DFT results

compound & theory & remark & result \\
\hline
Cmcm ScGe2(010) on Im-3m W(110), fit 2 & r2SCAN+rVV10 & - & work of separation 4.63 J m⁻²; shortest interfacial contact distance 2.64 Å; contact potential difference Φ(ScGe2) − Φ(W) 0.0824 eV \\
Pnma SrSnO3(001) on F-43m InP(110) & r2SCAN+rVV10 & - & work of separation 1.57 J m⁻²; shortest interfacial contact distance 1.61 Å; interface dipole potential -0.309 eV \\
Fm-3m LaH2(110) on Pm-3m ZrRh3(110) & r2SCAN+rVV10 & - & work of separation 3.63 J m⁻²; shortest interfacial contact distance 1.71 Å; contact potential difference Φ(LaH2) − Φ(ZrRh3) -2.79 eV \\
Lu2WO6(001)/YAlO3(001), fit 2 & r2SCAN+rVV10 & - & work of separation 2.41 J m⁻²; shortest interfacial contact distance 1.84 Å; interface dipole potential -0.111 eV \\
Cu(100)/CaHBr(001) & r2SCAN+rVV10 & this method failed a lab check: work of separation & work of separation 0.369 J m⁻² \\
TbZn(110)/Mo3Ga(110) & r2SCAN+rVV10 & - & work of separation 3.74 J m⁻²; shortest interfacial contact distance 2.60 Å; contact potential difference Φ(TbZn) − Φ(Mo3Ga) -0.263 eV \\
RbCl(110)/TlI(001) & r2SCAN+rVV10 & - & work of separation 0.403 J m⁻²; shortest interfacial contact distance 3.06 Å; interface dipole potential -0.741 eV \\
P63/mmc Hf(0001) on P-6m2 MoP(0001), fit 4 & r2SCAN+rVV10 & - & work of separation 5.36 J m⁻²; shortest interfacial contact distance 2.57 Å; contact potential difference Φ(Hf) − Φ(MoP) -1.20 eV \\
Na(110)/Mo3Ga(100) & r2SCAN+rVV10 & - & work of separation 1.66 J m⁻²; shortest interfacial contact distance 3.11 Å; contact potential difference Φ(Na) − Φ(Mo3Ga) -1.81 eV \\
C2/m TaAs2(20-1) on I4/mmm In(110) & r2SCAN+rVV10 & - & work of separation 1.37 J m⁻²; shortest interfacial contact distance 2.78 Å; contact potential difference Φ(TaAs2) − Φ(In) 1.38 eV \\
P4/nmm LaSF(001) on Fm-3m Rb2TeCl6(110) & r2SCAN+rVV10 & - & work of separation 0.310 J m⁻²; shortest interfacial contact distance 2.54 Å; interface dipole potential 0.444 eV \\
CsAu(110)/TiO2(110) [P4_2/mnm] & r2SCAN+rVV10 & - & work of separation 0.433 J m⁻²; shortest interfacial contact distance 2.92 Å; interface dipole potential -1.84 eV \\
In(001)/Pd7Se4(110), fit 4 & r2SCAN+rVV10 & - & work of separation 2.19 J m⁻²; shortest interfacial contact distance 2.61 Å; contact potential difference Φ(In) − Φ(Pd7Se4) -0.749 eV \\
ZnAl2O4(110)/InP(110) & r2SCAN+rVV10 & - & work of separation 1.12 J m⁻²; shortest interfacial contact distance 2.15 Å; interface dipole potential 0.00126 eV \\
Pd2Ge(10-10)/Cr3C(001) & r2SCAN+rVV10 & - & work of separation 4.19 J m⁻²; shortest interfacial contact distance 2.41 Å; contact potential difference Φ(Pd2Ge) − Φ(Cr3C) 0.239 eV \\
Pbam Ru5Si3(010) on Fm-3m Cu(100), fit 4 & r2SCAN+rVV10 & - & work of separation 3.39 J m⁻²; shortest interfacial contact distance 2.29 Å; contact potential difference Φ(Ru5Si3) − Φ(Cu) -0.0157 eV \\
Mg4Ta2O9(0001)/In2Ge2O7(010) & r2SCAN+rVV10 & - & work of separation 1.88 J m⁻²; shortest interfacial contact distance 1.88 Å; interface dipole potential -2.35 eV \\
SnO2(101)/RbDyO2(0001) & r2SCAN+rVV10 & - & work of separation 0.647 J m⁻²; shortest interfacial contact distance 2.96 Å; interface dipole potential 4.17 eV \\
R-3m Bi2GeTe4(0001) on Pm-3m PbTiO3(110) & r2SCAN+rVV10 & - & work of separation 0.358 J m⁻²; shortest interfacial contact distance 3.09 Å; interface dipole potential 0.0160 eV \\
cubic CsPbBr3(110)/BaZrO3(110), fit 2 & r2SCAN+rVV10 & - & work of separation 0.886 J m⁻²; shortest interfacial contact distance 2.37 Å; interface dipole potential 1.76 eV \\
MnPd(001)/Ca3WO6(001) & r2SCAN+rVV10 & this method failed a lab check: work of separation & work of separation 1.21 J m⁻² \\
Ag(100)/TiAl(110), fit 2 & r2SCAN+rVV10 & - & work of separation 2.87 J m⁻²; shortest interfacial contact distance 2.81 Å; contact potential difference Φ(Ag) − Φ(TiAl) 0.142 eV \\
Ti(10-10)/NbTe4(100) & r2SCAN+rVV10 & - & work of separation 2.62 J m⁻²; shortest interfacial contact distance 2.57 Å; contact potential difference Φ(Ti) − Φ(NbTe4) -0.895 eV \\
BaTe(100)/triclinic HfZrO4(101) [baddeleyite (-101)], fit 2 & r2SCAN+rVV10 & - & work of separation 0.880 J m⁻²; shortest interfacial contact distance 2.52 Å; interface dipole potential -0.274 eV \\